DFT results

Q: What does HSE06 hybrid DFT give for a Mo-on-Sn substitution in rutile tin dioxide (minimum-energy configuration at every charge state) (remark: the supercell may bias an open shell's anisotropy; not checked against measurements)?
A: The algebraically smallest eigenvalue of P_ij, the elastic dipole tensor, in the 0 charge state (positive if the crystal expands) is -3.2 eV, the second-largest principal component of the elastic dipole tensor for charge state 0 (positive if the defect expands the lattice) is -2.5 eV and the elastic dipole tensor, max. principal value (q = 0, > 0 for expansion) is -1.0 eV.

Task: estimate the r2SCAN meta-GGA result for interstitial Ge in wurtzite BeO (P63mc) (in the lowest form on its migration path) (remark: a rival form or path lies close; not checked against measurements).
Answer: algebraically smallest eigenvalue of P_ij, the elastic dipole tensor, in the 0 charge state (positive if the crystal expands) 28.3 eV, second-largest principal component of the elastic dipole tensor for charge state 0 (positive if the defect expands the lattice) 37.3 eV and elastic dipole tensor, max. principal value (q = 0, > 0 for expansion) 41.6 eV